First-principles data

Task: estimate the LDA result for MgGa4 in I4/m.
Answer: density of states within about 0.2 eV of the Fermi level 0.414 states/eV per atom

Task: estimate the LAK result for Ca4Ni in Pm-3m.
Answer: density of states within about 0.2 eV of the Fermi level 0.670 states/eV per atom